Calculated properties

Q: What does rev-vdW-DF2//r2SCAN+rVV10 give for the ligand transfer F* + TiCl4 → Cl* + TiFCl3, which hands Cl to a top Ga atom (originally bonded to 5 F) on GaF3(01-12) at its fivefold site (2.01 nm² cell) (remark: not checked against measurements)?
A: The adsorption energy before reaction (negative if bound) is -1.23 eV and the reaction energy (from the separated reactants to the adsorbed products, before desorption) is -0.70 eV.

Q: What does HSE06 on r2SCAN+rVV10 geometries give for an associated pair of Mg-on-Al and Hf-on-Al defects in wurtzite AlN, located at the 180° domain wall with wall plane (11-20) (armchair inversion domain boundary, charge state 0, defect pair at (0.333, 0.667, 0) and (-0.333, 0.333, -0.5) in the nonpolar parent cell, wall area 107 Å² per pair) (remark: not checked against measurements)?
A: The binding energy to the wall (positive if they attract) is 0.034 eV and the size of its energy difference between the two domains is 0.068 eV.

Task: estimate the HSE06 ΔSCF on r2SCAN+rVV10 geometries result for a C atom (bonded to 3 H and N; one of 4 alike) of intact adsorbed SiMe2(NMe2)2 on clean (0001)-oriented α-Al$_2$O$_3$ surface (adsorbed at an areal density of 0.73/nm²) (remark: its lab check passed, but had no case like this; at best metastable, as a reacted form is lower).
Answer: core-level C 1s binding energy (from the vacuum level of the adsorbate-free surface, calibrated to one measured line) 291.44 eV

Task: estimate the DFT-r2SCAN result for an oxygen–silicon divacancy in HfSiO$_4$ (space group I4$_1$/amd, tetragonal) (global-minimum configuration found for each charge state) (remark: the supercell may bias an open shell's anisotropy; not checked against measurements).
Answer: lowest principal value of the elastic dipole (positive if it expands the crystal) (charge -3, Fermi level at the valence band top) 9.2 eV, middle principal value of the elastic dipole (positive if it expands the crystal) (charge -3, Fermi level at the valence band top) 9.9 eV and highest principal value of the elastic dipole (positive if it expands the crystal) (charge -3, Fermi level at the valence band top) 18.6 eV

Q: What does r2SCAN+rVV10 give for the reaction Si-CH3 + HBr → Si-Br + CH4 of one molecule with one Si-CH3 bond in hydrogenated amorphous SiCN with 39 atomic percent hydrogen (simulated as Si$_{36}$N$_{22}$C$_{28}$H$_{54}$) (at one 1.87 Å bond picked as typical, with the attacked Si bonded to 1 H and 3 C, and the leaving C to 3 H and 1 Si at angles of 105°, 113° and 114° to the bond, with the molecule beside it, before it reacts) (remark: the glass is a bond-switching model)?
A: The Bader charge of the attacked Si is 2.74 e, the Bader charge of the leaving C is -0.71 e, the Bader charge of the molecule's Br is -0.12 e and the Bader charge of the transferred H is 0.14 e.

Task: estimate the r2SCAN ΔSCF on r2SCAN+rVV10 geometries result for a surface Al atom (bonded to 6 Ru and 3 Al, and to Cl of the adsorbate; level with the adsorbate-free surface's top heavy atom) beside reacted WOCl4 (split into Cl3OW (on Al and Ru) and Cl (on Al and Ru)) on bare RuAl (110) substrate (adsorbed at an areal density of 1.00/nm²) (remark: its lab check passed, but had no case like this; its calibration, in a metal, may not carry over; other products may be lower).
Answer: core-level Al 2p3/2 binding energy (from the Fermi level, calibrated to one measured line) 72.20 eV

Task: estimate the r2SCAN with HSE06 band edges result for C on the Zr site in ordered Hf$_{0.5}$Zr$_{0.5}$O$_2$ (space group P2$_1$, monoclinic) (alloy with ordered site occupancies) (remark: the carriers may be the host's own; a charge may not be stable; the host's gap may be too narrow; the carriers probably lie mostly on the host's atoms).
Answer: transition level above valence band (+4/+3) 0.62 eV and transition level below conduction band (+4/+3) 5.08 eV

Q: What does r2SCAN ΔSCF on r2SCAN+rVV10 geometries give for a surface Ni atom (bonded to 6 Al and 4 Ni, and to Cl of the adsorbate; 0.2 Å below the adsorbate-free surface's top heavy atom; one of 2 alike) beside reacted SnCl4 (split into Cl3Sn (on Al and Ni) and Cl (on Al and Ni)) on bare NiAl(110) (coverage 1.08 per nm²) (remark: its lab check passed, but had no case like this; other products may be lower)?
A: The core-level Ni 2p3/2 binding energy (from the Fermi level, calibrated to one measured line) is 852.45 eV, the core-level Ni 2p3/2 binding-energy shift (relative to the substrate's own line) is -0.42 eV, the initial-state part of the Ni 2p3/2 shift (relative to the substrate's own line) is -0.41 eV and the final-state (screening) part of the Ni 2p3/2 shift (relative to the substrate's own line) is -0.01 eV.

Q: What does r2SCAN+rVV10 give for HCl on AlN(0001) with 75% of top Al sites capped by NH$_2$ and 25% by NH$_3$ (intact molecule, surface coverage 1.00 nm^-2) (remark: the slab has an unscreened polarization field; at best metastable, as a reacted form is lower in r2SCAN+rVV10)?
A: The deformation energy of the surface is 0.00 eV, the deformation energy of the adsorbate is 0.00 eV, the interaction energy of the deformed adsorbate and surface is -0.16 eV, the nonlocal dispersion term of the adsorption energy is -0.09 eV, the zero-point energy change on adsorption is 0.03 eV and the highest harmonic wavenumber of the adsorbate is 2926 cm-1.

Q: What does r2SCAN + one-dimensional multiphonon theory with HSE06 coupling give for a substitutional Ru atom in C (space group Fd-3m, cubic) (total spin moment of 0 μB in the 0 charge state and 1 μB in the -1 charge state) (remark: one charge would lose its carrier to a band; the carrier changes its orbital on the way; such values missed their lab check badly, and real capture can be far faster)?
A: The direct multiphonon capture cross-section at 300 K (electron capture at charge 0) is 8e-17 cm².

Q: What does RPBE//rev-vdW-DF2 give for the reaction Co(EtCp)2* → Co(cyclo[C(CHCH3)CHCHCHCH])(EtCp)* + H* on Al/Co-terminated CoAl(110) precovered with 1.9 CH3CH(CH2)CH3 per nm² (simulation cell of 1.6 nm² in the surface plane) (remark: the program warned about an electronic state)?
A: The energy of the transition state less that on the clean surface, both relative to the gas is 0.77 eV.

Task: estimate the r2SCAN+rVV10 result for cobalt cluster containing 4 atoms, supported on ruthenium(0001) (lowest-energy 3D or upright configuration).
Answer: shortest Co-Co distance within the cluster 2.32 Å, shortest distance to a surface Ru atom 2.46 Å, net Bader charge on the cluster 0.50 e, net Hirshfeld spin moment on the cluster 8.6 μB and adhesion energy against the free cluster frozen in this shape (positive if bound) 9.08 eV

Q: What does r2SCAN on r2SCAN+rVV10 geometries give for an N atom (bonded to H and 2 C, and to Ir of the surface) of intact adsorbed HNMe2 on (2×2)-O_fcc/Ir(111) at θ_O = 0.25 (adsorbed at an areal density of 0.98/nm²)?
A: The Bader charge of N (ground state) is -1.07 e, the Bader charge of N (with the core hole, counting its charge) is -1.17 e and the adsorbate's gain of Bader electrons with the core hole (which overstates the charge transfer) is 0.42.

Q: What does CCSD(T)//ωB97X-D3(BJ) give for gaseous OsI3 (name: osmium triiodide) (remark: not checked against measurements; probably a little low, as the bonds to iodine come out too short)?
A: The vertical electron affinity is 2.72 eV and the anion vertical detachment energy is 3.56 eV.

Q: What does HSE06-D3//r2SCAN+rVV10 give for HF adsorbed on GaN(10-10), with one NH2 on each top Ga and one H on each top N (coverage 1.01 per nm², reacted: split into F (unbound) and H (on N), 1 F-H bond opened) (remark: not checked against measurements; other products may be lower)?
A: The reactive adsorption energy from the gas (negative if exothermic) is -1.08 eV.

Q: What does HSE06 on r2SCAN+rVV10 geometries give for an unsupported 6-cation-layer (010) slab cleaved from ferroelectric o-HfO$_2$ (Pca21) (polar axis [001], NH occupying surface O sites at a coverage of 2 per 26 Å² on each face) (remark: not checked against measurements)?
A: The surface energy (mean of both faces, relative to the crystal and free NH3 and H2O at 0 K) is 2.9 J/m², the energy relative to the bulk monoclinic (P21/c) phase and free NH3 and H2O at 0 K is 877.4 meV per cation, the energy of the crystal that it was cut from relative to the bulk monoclinic (P21/c) phase is 72.4 meV per cation and the energy change from the bare film (per O replaced by NH, taking up NH3 and giving off H2O, negative if favorable) is 0.831 eV.